Relaxed structures from a DFT study of Hf on Ga's site near the interface of amorphous HfO2 on amorphous InGa3Zn2O8

They can include metastable forms and reference structures, such as a clean host or a free molecule. Learned potentials proposed many of the starting structures, and made any amorphous part.

A periodic cell (Ga29Hf41In10O160Zn20, charge +1), relaxed in r2SCAN:
260
Lattice="11 0 0 0 11 0 0 0 25.96" pbc="T T T"
O 6.301 8.374 0.005
Ga 0.866 4.838 0.212
O 0.612 1.313 0.364
Ga 1.809 9.336 0.55
O 4.516 5.725 0.739
O 4.269 10.971 0.661
O 0.537 8.031 0.83
O 3.444 8.438 0.917
Zn 4.762 1.873 0.978
O 10.268 5.821 0.968
In 9.719 2.429 1.079
O 7.688 9.949 1.333
Zn 7.274 0.841 1.716
O 1.824 5.495 1.706
O 7.174 5.843 1.71
Zn 7.071 7.952 1.782
In 9.774 9.802 1.831
O 1.025 10.35 1.934
Ga 1.386 1.28 2.107
O 6.217 2.595 2.143
Zn 5.706 4.549 2.068
Ga 4.485 9.751 2.09
O 3.142 2.001 2.156
Ga 0.501 6.768 2.289
O 9.022 7.767 2.338
O 0.581 3.026 2.369
O 9.332 0.852 2.463
Ga 8.888 5.594 2.527
In 3.464 6.733 2.462
O 8.897 3.708 2.562
Zn 2.615 3.807 2.697
O 5.223 8.055 2.851
O 5.754 0.034 2.964
O 1.699 7.853 3.179
O 4.235 4.829 3.367
O 3.337 10.155 3.487
Zn 7.54 2.859 3.624
O 10.576 5.792 3.578
Zn 4.059 1.003 3.682
Ga 1.496 9.67 3.723
Ga 0.138 4.054 3.871
O 1.152 0.755 4.049
O 10.273 9.632 4.005
O 8.151 6.023 4.294
In 10.054 0.788 4.489
In 9.024 7.928 4.486
Ga 6.714 10.623 4.453
O 1.868 4.219 4.585
Ga 5.438 7.847 4.698
O 7.073 8.864 4.702
O 3.474 6.822 4.807
O 7.984 0.946 4.925
O 10.214 2.945 5.019
O 6.634 3.516 5.143
Ga 3.466 4.971 5.15
O 3.683 2.046 5.194
Ga 7.197 5.171 5.566
O 1.579 9.303 5.583
O 5.864 6.406 5.721
O 5.798 0.231 5.936
In 1.888 1.371 5.945
Ga 2.698 7.96 5.992
Zn 5.071 2.865 6.178
O 4.505 8.651 6.296
O 10.781 0.36 6.535
O 9.649 7.907 6.471
Zn 10.93 9.342 6.586
Ga 7.392 1.085 6.737
Ga 10.372 3.368 6.79
O 4.059 4.481 6.855
Ga 4.654 10.346 7.053
O 2.975 0.09 7.312
O 1.037 2.723 7.297
O 10.425 5.123 7.279
O 7.851 5.203 7.322
Zn 5.576 7.204 7.405
O 1.986 7.246 7.525
O 6.271 2.273 7.605
O 9.032 2.304 7.572
Ga 9.062 6.607 7.63
O 8.253 10.733 7.751
Zn 0.954 5.686 8.116
Ga 9.863 0.602 8.177
O 7.282 7.649 8.292
O 5.717 10.378 8.55
O 0.289 9.837 8.603
In 7.635 3.575 8.69
Ga 4.191 4.584 8.784
Ga 7.338 9.433 8.84
Ga 2.104 10.346 8.763
O 4.497 6.603 8.9
Zn 1.774 2.581 8.995
Zn 5.469 1.363 9.197
O 3.774 2.765 9.161
O 10.098 6.927 9.214
Ga 2.773 7.331 9.226
O 3.408 9.129 9.25
O 2.321 5.362 9.499
O 5.97 4.598 9.623
O 1.964 0.722 9.948
Ga 10.606 8.692 9.932
O 9.844 1 10.01
O 7.109 2.016 10.121
O 8.809 9.365 10.12
In 6.274 6.637 10.189
O 1.334 7.832 10.375
O 8.83 4.165 10.47
O 6.221 8.826 10.613
O 1.026 3.087 10.702
Ga 9.514 5.884 10.685
Ga 4.561 9.72 10.659
O 4.822 0.515 10.837
Ga 8.264 0.9 11.017
Zn 0.441 0.522 11.064
In 3.373 1.925 11.183
O 8.092 6.873 11.198
Ga 1.789 4.711 11.303
Zn 7.188 3.46 11.555
O 3.513 4.009 11.595
O 0.012 5.405 11.647
Ga 7.855 8.832 11.692
O 0.062 9.65 11.731
In 10.239 3.146 12.017
O 5.159 6.66 11.993
O 3.397 9.209 12.06
O 7.647 10.682 12.255
Hf 1.52 8.224 12.372
O 8.37 2.093 12.493
Ga 4.636 5.024 12.542
O 0.059 1.305 12.809
O 2.235 6.354 12.803
O 2.965 1.016 12.998
O 6.167 4.094 12.958
O 1.338 3.777 13.259
Zn 6.085 7.489 13.449
O 10.814 7.535 13.41
O 7.784 8.245 13.422
Zn 10.438 10.448 13.44
Zn 3.518 10.232 13.683
O 9.764 4.257 13.764
Hf 0.327 5.581 13.827
Hf 7.47 0.81 14.115
Hf 1.632 2.013 14.075
O 2.182 8.597 14.315
O 4.331 5.243 14.407
Zn 9.162 7.577 14.609
O 5.798 2.023 14.72
O 9.005 10.691 14.732
Hf 3.259 6.933 14.843
O 5.021 7.977 14.932
O 0.615 10.786 15.031
Hf 5.774 4.008 15.054
O 8.555 2.163 15.32
O 6.186 10.617 15.274
O 1.706 5.66 15.354
O 3.095 2.491 15.494
O 7.356 5.087 15.535
O 10.135 5.987 15.567
O 3.401 10.577 15.555
O 0.482 2.204 15.735
Hf 9.168 4.131 15.768
Hf 10.024 0.867 16.105
Hf 4.646 1.028 16.128
O 8.028 7.936 16.157
Hf 1.58 9.465 16.215
Hf 6.246 8.903 16.482
O 2.755 7.643 16.694
O 0.039 8.099 16.712
O 5.456 3.937 17.034
O 10.984 4.129 17.031
Hf 0.727 6.188 17.084
Hf 1.878 3.008 17.154
O 5.525 7.184 17.515
O 10.256 10.388 17.488
O 5.982 1.201 17.628
O 8.473 4.29 17.674
Hf 6.877 5.632 17.819
Hf 9.196 8.511 17.77
O 9.551 1.825 17.877
O 3.538 1.894 17.892
O 7.583 9.752 17.907
O 2.272 10.098 17.918
O 2.211 4.847 18.014
O 5.043 9.689 18.01
O 1.085 1.79 18.541
Hf 3.729 8.099 18.495
O 8.265 6.866 18.679
Hf 5.314 2.847 18.82
Hf 10.076 3.652 18.886
O 10.774 5.782 18.892
O 1.69 7.543 19.037
Hf 10.102 0.419 19.26
Hf 2.707 0.521 19.338
Hf 6.447 10.95 19.257
O 6.103 4.778 19.424
O 10.165 8.457 19.569
O 3.876 6.457 19.685
O 6.955 2.1 19.805
Hf 1.804 5.641 19.938
O 4.659 0.946 20.006
O 3.289 9.434 20.14
O 8.402 10.813 20.146
O 8.864 4.528 20.233
O 0.81 10.794 20.17
O 0.743 3.916 20.306
O 4.214 3.449 20.438
O 9.89 2.092 20.452
Hf 9.486 6.5 20.451
Hf 0.996 8.787 20.562
O 6.176 9.763 20.971
O 2.377 1.633 21.141
Hf 4.761 5.322 21.201
Hf 7.647 3.26 21.299
O 0.425 6.785 21.282
O 8.086 7.69 21.325
Hf 0.572 2.32 21.544
O 2.679 5.594 21.755
Hf 8.142 9.632 21.833
Hf 4.398 9.052 21.893
Hf 4.226 2.017 22.015
O 6.658 4.896 21.988
O 5.323 7.182 22.027
O 10.311 9.487 21.954
O 2.302 8.432 22.186
O 6.246 2.14 22.502
O 9.155 5.697 22.45
O 4.232 10.971 22.532
O 4.255 3.972 22.911
Hf 7.259 6.673 22.946
O 8.721 2.815 22.952
O 0.486 3.5 23.136
Hf 1.636 6.752 23.097
O 0.443 0.945 23.229
O 7.239 8.695 23.509
O 8.694 10.762 23.514
Hf 10.693 10.158 23.773
Hf 9.651 4.396 23.896
O 3.172 1.72 24.035
O 0.323 8.191 23.977
O 4.293 8.923 24.031
Hf 7.11 2.186 24.408
O 3.115 6.351 24.414
O 0.322 5.786 24.537
O 5.805 5.952 24.471
Hf 3.918 10.861 24.565
O 6.068 0.302 24.691
Hf 1.268 2.188 24.668
O 8.503 6.512 24.721
Hf 4.145 4.471 24.801
O 1.907 10.274 24.947
O 8.037 3.899 25.09
Hf 7.503 9.959 25.163
O 5.429 2.991 25.409
Hf 10.191 7.348 25.41
Hf 4.645 7.446 25.363
O 10.676 3.491 25.532
O 2.333 3.82 25.495
O 9.608 9.402 25.531
Zn 7.2 5.463 25.812
O 8.206 1.251 25.887

A periodic cell (Ga29Hf41In10O160Zn20, charge +1), relaxed in HSE06:
260
Lattice="11 0 0 0 11 0 0 0 25.96" pbc="T T T"
O 6.299 8.403 0.012
Ga 0.851 4.937 0.158
O 0.609 1.452 0.485
Ga 1.807 9.396 0.566
O 4.371 10.963 0.65
O 4.521 5.773 0.76
O 0.509 8.113 0.844
Zn 4.825 1.872 0.942
O 3.433 8.476 0.918
O 10.268 5.887 0.955
In 9.706 2.449 1.073
O 7.717 9.972 1.329
O 1.827 5.609 1.633
O 7.205 5.849 1.725
Zn 7.306 0.851 1.752
Zn 7.101 7.964 1.783
In 9.781 9.825 1.867
O 1.013 10.396 1.946
Zn 5.712 4.575 2.044
O 3.191 1.98 2.096
Ga 4.532 9.779 2.101
Ga 1.414 1.324 2.196
O 6.217 2.619 2.156
Zn 2.668 3.86 2.295
Ga 0.478 6.818 2.282
In 3.465 6.81 2.437
O 9.052 7.793 2.367
O 9.36 0.882 2.49
O 8.9 3.698 2.53
O 0.818 3.143 2.59
Ga 8.922 5.572 2.552
O 5.268 8.093 2.838
O 5.793 0.051 3.006
O 1.69 7.873 3.194
O 4.121 4.767 3.292
O 3.34 10.201 3.446
Zn 7.538 2.91 3.632
O 10.617 5.779 3.566
Zn 4.096 1.053 3.658
Ga 1.507 9.695 3.707
O 10.267 9.646 4.027
O 1.152 0.734 4.078
Ga 0.333 4.148 4.075
O 8.19 6.022 4.31
In 10.054 0.795 4.526
In 9.048 7.928 4.509
Ga 6.724 10.609 4.502
O 3.621 6.882 4.691
Ga 5.497 7.81 4.698
O 7.105 8.848 4.714
O 7.993 0.922 4.981
O 10.308 2.939 5.048
O 6.62 3.58 5.133
Ga 3.607 5.01 5.083
O 3.661 2.039 5.198
O 1.791 4.644 5.155
Ga 7.287 5.187 5.636
O 1.64 9.336 5.566
O 5.883 6.351 5.74
Ga 2.759 7.971 5.899
O 5.799 0.187 5.987
In 1.949 1.173 5.972
Zn 5.087 2.834 6.181
O 4.538 8.637 6.278
O 9.79 7.776 6.441
O 10.766 0.29 6.565
Zn 10.991 9.278 6.597
Ga 7.387 1.019 6.791
Ga 10.448 3.205 6.851
O 4.024 4.462 6.85
Ga 4.69 10.28 7.126
Zn 1.67 5.096 7.152
O 1.162 2.592 7.277
O 10.751 4.932 7.322
O 8.11 5.15 7.31
O 2.093 7.076 7.336
Zn 5.46 7.155 7.423
O 3.001 10.997 7.379
Ga 9.565 6.332 7.548
O 9.074 2.225 7.618
O 6.31 2.268 7.6
O 8.223 10.648 7.773
Ga 9.834 0.488 8.203
O 7.019 7.644 8.4
O 0.337 9.715 8.606
O 5.702 10.385 8.639
In 7.69 3.538 8.698
Ga 4.232 4.503 8.82
Ga 2.142 10.2 8.829
O 4.437 6.476 8.932
Ga 7.301 9.366 8.915
Zn 1.885 2.322 8.977
Ga 2.67 7.142 9.119
O 3.852 2.667 9.227
O 2.33 5.124 9.231
Zn 5.474 1.332 9.262
O 10.034 6.883 9.258
O 3.432 8.979 9.266
O 6.029 4.552 9.583
Ga 10.602 8.601 9.943
O 2.06 0.576 10.013
O 9.835 0.866 10.014
O 7.139 1.95 10.109
O 8.792 9.241 10.125
In 6.255 6.614 10.179
O 1.367 7.684 10.364
O 8.821 4.098 10.513
O 0.904 2.854 10.596
Ga 9.52 5.817 10.7
Ga 4.542 9.666 10.708
O 6.223 8.824 10.768
Ga 1.648 4.507 10.88
O 4.859 0.465 10.965
Ga 8.28 0.874 11.046
Zn 0.471 0.495 11.061
O 8.075 6.767 11.248
In 3.413 1.876 11.294
Zn 7.095 3.462 11.527
O 3.312 3.996 11.573
O 0.09 5.268 11.555
Ga 7.896 8.675 11.731
O 0.063 9.574 11.675
O 5.075 6.603 11.92
In 10.203 3.107 12.086
O 3.409 9.166 12.113
O 7.999 10.562 12.328
Hf 1.516 8.154 12.366
O 8.221 2.075 12.53
Ga 4.369 5.07 12.572
O 10.879 1.182 12.789
O 5.913 4.032 12.844
O 2.829 0.966 13.024
O 2.374 6.382 12.986
O 10.855 7.348 13.181
Zn 9.979 10.404 13.166
O 1.178 3.602 13.277
Zn 5.869 7.581 13.335
O 7.679 8.106 13.483
O 9.681 4.338 13.711
Zn 3.461 10.199 13.723
Hf 0.4 5.516 13.776
Hf 1.428 1.847 14.139
Hf 7.405 0.853 14.175
O 2.044 8.642 14.362
O 4.388 5.31 14.472
O 5.699 2.064 14.722
Zn 8.631 6.946 14.699
O 8.953 10.712 14.802
Hf 5.899 4.076 14.948
Hf 3.209 6.959 14.886
O 4.934 8.07 14.912
O 0.649 0.056 15.216
O 7.508 5.149 15.324
O 6.115 10.659 15.279
O 8.389 2.17 15.365
O 1.709 5.614 15.407
O 2.86 2.382 15.535
O 10.186 5.956 15.535
O 0.064 2.494 15.599
O 3.378 10.568 15.599
Hf 9.344 4.022 15.768
Hf 9.94 0.889 16.129
Hf 4.568 1.076 16.124
Hf 1.508 9.542 16.237
O 7.856 7.765 16.326
Hf 6.168 8.937 16.491
O 2.638 7.675 16.731
O 10.965 8.145 16.739
O 5.571 4.043 16.95
O 0.015 4.209 17.145
Hf 0.723 6.268 17.084
Hf 1.825 3.101 17.161
O 5.416 7.248 17.512
O 10.23 10.432 17.528
O 5.93 1.268 17.613
O 8.496 4.411 17.59
Hf 6.894 5.758 17.757
Hf 9.152 8.549 17.781
O 7.556 9.826 17.842
O 9.502 1.901 17.902
O 3.531 2.035 17.911
O 2.272 10.115 17.947
O 5.021 9.746 18.034
O 2.224 4.907 18.061
O 1.062 1.792 18.456
Hf 3.666 8.177 18.497
Hf 5.329 2.963 18.754
O 8.238 6.937 18.762
Hf 10.03 3.728 18.914
O 10.764 5.86 18.927
O 1.65 7.613 19.076
Hf 6.407 0.016 19.225
Hf 10.076 0.485 19.268
Hf 2.69 0.587 19.323
O 6.074 4.907 19.353
O 10.126 8.525 19.581
O 3.831 6.554 19.713
O 6.93 2.195 19.784
Hf 1.768 5.706 19.946
O 4.64 1 20.001
O 8.363 10.871 20.129
O 8.816 4.598 20.229
O 3.268 9.512 20.158
O 0.794 10.877 20.183
O 0.711 3.959 20.317
O 4.269 3.512 20.425
O 9.888 2.15 20.468
Hf 9.465 6.568 20.464
Hf 0.963 8.86 20.571
O 6.156 9.825 20.961
O 2.368 1.714 21.126
Hf 4.744 5.399 21.164
Hf 7.613 3.326 21.3
O 0.404 6.863 21.316
O 8.082 7.756 21.366
Hf 0.564 2.372 21.567
O 2.657 5.643 21.759
Hf 8.099 9.699 21.826
Hf 4.384 9.117 21.889
Hf 4.234 2.071 21.976
O 6.63 4.968 21.964
O 5.304 7.244 22.041
O 10.283 9.559 21.955
O 2.291 8.501 22.185
O 4.225 0.034 22.542
O 6.244 2.202 22.506
O 9.12 5.73 22.462
O 8.715 2.864 22.939
O 4.236 4.012 22.892
Hf 7.234 6.731 22.95
Hf 1.642 6.827 23.086
O 0.499 3.531 23.177
O 0.428 1.001 23.277
O 7.198 8.762 23.505
O 8.665 10.817 23.514
Hf 10.655 10.214 23.766
Hf 9.655 4.432 23.883
O 0.341 8.273 23.997
O 4.265 8.979 24.042
O 3.168 1.784 24.067
Hf 7.121 2.234 24.401
O 3.109 6.385 24.424
O 0.305 5.855 24.508
O 5.79 5.988 24.483
Hf 3.931 10.922 24.57
O 6.085 0.366 24.681
Hf 1.276 2.224 24.718
O 8.487 6.611 24.724
Hf 4.149 4.514 24.766
O 1.92 10.4 25.012
O 8.042 3.96 25.064
Hf 7.491 9.992 25.163
O 5.443 3.052 25.402
Hf 10.185 7.418 25.403
Hf 4.635 7.496 25.361
O 9.591 9.454 25.512
O 10.674 3.555 25.558
O 2.342 3.869 25.553
Zn 7.223 5.524 25.81
O 8.203 1.318 25.909

A periodic cell (Ga29Hf41In10O160Zn20, net moment 1 μB), relaxed in HSE06:
260
Lattice="11 0 0 0 11 0 0 0 25.96" pbc="T T T"
Ga 0.852 4.934 0.166
O 0.613 1.447 0.468
Ga 1.817 9.383 0.559
O 4.368 10.965 0.638
O 4.527 5.77 0.736
O 0.573 8.051 0.791
O 3.452 8.476 0.906
Zn 4.821 1.875 0.952
O 10.264 5.876 0.953
In 9.701 2.452 1.069
O 7.705 9.981 1.323
O 1.831 5.592 1.64
O 7.208 5.856 1.721
Zn 7.302 0.86 1.754
Zn 7.107 7.968 1.788
In 9.771 9.842 1.873
O 0.998 10.377 1.923
O 3.185 1.98 2.092
O 6.224 2.615 2.147
Zn 5.73 4.572 2.068
Ga 4.535 9.78 2.096
Ga 1.407 1.318 2.186
Zn 2.667 3.853 2.336
Ga 0.476 6.812 2.276
O 9.074 7.81 2.344
In 3.465 6.811 2.431
O 9.356 0.889 2.482
O 8.885 3.689 2.528
O 0.804 3.14 2.576
Ga 8.92 5.558 2.555
O 5.275 8.091 2.826
O 5.782 0.05 3.003
O 1.684 7.874 3.179
O 4.135 4.781 3.284
O 3.327 10.197 3.425
O 10.61 5.777 3.56
Zn 4.083 1.042 3.663
Zn 7.547 2.866 3.657
Ga 1.494 9.693 3.704
O 10.276 9.654 4.026
O 1.154 0.733 4.058
Ga 0.336 4.148 4.072
O 8.18 6.037 4.295
In 10.058 0.805 4.528
In 9.056 7.934 4.503
Ga 6.723 10.616 4.499
O 3.619 6.898 4.684
Ga 5.497 7.816 4.694
O 7.109 8.853 4.701
O 7.983 0.955 4.958
O 10.304 2.95 5.048
O 6.603 3.593 5.122
O 1.808 4.648 5.123
Ga 3.626 5.028 5.083
O 3.659 2.039 5.195
Ga 7.287 5.192 5.628
O 1.643 9.338 5.565
O 5.873 6.349 5.737
Ga 2.762 7.975 5.911
O 5.81 0.187 5.993
In 1.946 1.173 5.976
Zn 5.078 2.843 6.181
O 4.544 8.641 6.283
O 9.79 7.786 6.44
O 10.781 0.307 6.564
Zn 10.992 9.289 6.597
Ga 7.396 1.039 6.785
Ga 10.452 3.217 6.853
O 4.002 4.467 6.862
Zn 1.694 5.071 7.141
Ga 4.698 10.284 7.133
O 1.177 2.625 7.275
O 10.766 4.946 7.312
O 8.113 5.159 7.302
O 2.099 7.066 7.341
O 3.01 0.002 7.39
Zn 5.464 7.159 7.424
Ga 9.573 6.338 7.541
O 9.075 2.234 7.618
O 6.305 2.278 7.6
O 8.233 10.657 7.761
Ga 9.843 0.498 8.209
O 7.021 7.65 8.407
O 0.332 9.723 8.613
In 7.689 3.549 8.692
O 5.708 10.38 8.653
Ga 4.234 4.504 8.832
Ga 2.143 10.202 8.833
O 4.445 6.478 8.935
Ga 7.318 9.376 8.896
Zn 1.88 2.321 8.981
Ga 2.67 7.137 9.126
O 3.852 2.667 9.241
Zn 5.471 1.33 9.262
O 2.338 5.131 9.259
O 10.029 6.886 9.26
O 3.428 8.975 9.282
O 6.032 4.55 9.615
Ga 10.598 8.602 9.941
O 2.06 0.575 10.027
O 9.823 0.876 10.027
O 7.131 1.955 10.108
O 8.786 9.249 10.13
In 6.253 6.623 10.186
O 1.361 7.686 10.374
O 8.824 4.099 10.523
O 0.895 2.856 10.606
Ga 9.52 5.821 10.7
Ga 4.541 9.661 10.715
O 6.209 8.808 10.803
Ga 1.649 4.505 10.895
O 4.868 0.457 10.981
Ga 8.263 0.875 11.05
Zn 0.461 0.503 11.063
In 3.416 1.865 11.297
O 8.076 6.769 11.259
Zn 7.075 3.47 11.508
O 3.308 3.983 11.601
O 0.089 5.276 11.566
Ga 7.893 8.676 11.734
O 0.058 9.582 11.687
O 5.063 6.599 11.929
In 10.186 3.109 12.078
O 3.399 9.165 12.124
O 7.994 10.564 12.339
Hf 1.506 8.161 12.367
O 8.198 2.077 12.538
Ga 4.374 5.061 12.578
O 10.87 1.189 12.801
O 5.926 4.04 12.858
O 2.828 0.966 13.038
O 2.361 6.387 12.998
O 10.846 7.358 13.201
Zn 9.969 10.405 13.164
O 1.175 3.609 13.289
Zn 5.862 7.597 13.324
O 7.674 8.112 13.492
O 9.677 4.338 13.719
Zn 3.457 10.201 13.727
Hf 0.395 5.521 13.778
Hf 1.42 1.852 14.134
Hf 7.404 0.857 14.174
O 2.041 8.645 14.371
O 4.381 5.304 14.482
O 5.697 2.065 14.726
Zn 8.642 6.96 14.694
O 8.95 10.715 14.809
Hf 3.206 6.957 14.883
O 4.931 8.069 14.914
Hf 5.899 4.077 14.951
O 0.649 0.058 15.228
O 7.501 5.155 15.347
O 6.11 10.66 15.282
O 8.389 2.172 15.37
O 1.705 5.614 15.412
O 2.856 2.38 15.539
O 10.181 5.959 15.544
O 0.064 2.494 15.608
O 3.381 10.565 15.607
Hf 9.343 4.024 15.769
Hf 9.938 0.889 16.132
Hf 4.565 1.078 16.124
Hf 1.51 9.542 16.236
O 7.859 7.775 16.322
Hf 6.167 8.936 16.488
O 2.638 7.671 16.733
O 10.966 8.147 16.741
O 5.566 4.034 16.954
O 0.014 4.21 17.147
Hf 0.722 6.27 17.084
Hf 1.82 3.098 17.16
O 5.418 7.243 17.511
O 10.224 10.431 17.532
O 5.925 1.262 17.615
O 8.495 4.403 17.595
Hf 6.895 5.751 17.751
Hf 9.15 8.55 17.78
O 7.553 9.825 17.846
O 9.5 1.897 17.908
O 3.527 2.034 17.915
O 2.273 10.113 17.95
O 5.023 9.737 18.04
O 2.224 4.904 18.061
O 1.058 1.789 18.457
Hf 3.667 8.172 18.497
Hf 5.327 2.959 18.757
O 8.239 6.932 18.754
Hf 10.029 3.724 18.914
O 10.764 5.858 18.926
O 1.65 7.61 19.074
Hf 6.407 0.013 19.229
Hf 10.078 0.482 19.272
Hf 2.689 0.585 19.325
O 6.072 4.903 19.35
O 10.127 8.524 19.58
O 3.83 6.55 19.714
O 6.93 2.189 19.783
Hf 1.768 5.704 19.945
O 4.638 0.996 20.001
O 8.364 10.869 20.13
O 8.812 4.593 20.221
O 3.267 9.507 20.159
O 0.797 10.873 20.183
O 0.709 3.958 20.312
O 4.267 3.51 20.426
O 9.884 2.148 20.474
Hf 9.466 6.563 20.459
Hf 0.965 8.856 20.572
O 6.161 9.825 20.967
O 2.365 1.718 21.123
Hf 4.744 5.395 21.168
Hf 7.616 3.321 21.301
O 0.406 6.86 21.31
O 8.083 7.754 21.354
Hf 0.56 2.375 21.57
O 2.655 5.637 21.757
Hf 8.11 9.694 21.828
Hf 4.385 9.114 21.889
O 10.291 9.563 21.949
Hf 4.23 2.071 21.982
O 6.632 4.963 21.959
O 5.311 7.243 22.034
O 2.292 8.495 22.186
O 9.124 5.724 22.442
O 4.218 0.032 22.535
O 6.243 2.197 22.498
O 8.707 2.874 22.946
O 4.24 4.016 22.892
Hf 7.243 6.725 22.944
Hf 1.641 6.82 23.089
O 0.487 3.538 23.172
O 0.43 1.002 23.27
O 7.231 8.749 23.509
O 8.677 10.813 23.511
Hf 10.665 10.21 23.768
Hf 9.64 4.45 23.899
O 0.321 8.26 23.976
O 4.28 8.979 24.034
O 3.162 1.779 24.054
Hf 7.116 2.228 24.4
O 3.12 6.393 24.41
O 0.308 5.85 24.508
O 5.803 5.987 24.469
Hf 3.926 10.919 24.565
O 6.083 0.356 24.661
Hf 1.272 2.234 24.711
O 8.512 6.549 24.706
Hf 4.152 4.518 24.774
O 1.917 10.377 24.992
O 8.04 3.941 25.085
Hf 7.498 10 25.166
O 5.437 3.042 25.389
Hf 10.186 7.416 25.407
Hf 4.65 7.495 25.358
O 2.339 3.876 25.529
O 9.601 9.447 25.515
O 10.674 3.554 25.554
Zn 7.216 5.514 25.813
O 8.205 1.297 25.889
O 6.322 8.392 25.956
